Simulation summary

[RPBE] Zr diffusion along the fcc Al Σ3[1-10](111) STGB (remark: the same calculation in r2SCAN missed its lab check): segregation energy, E_seg, with respect to the most stable bulk site in Al (negative for attraction) = -0.23 eV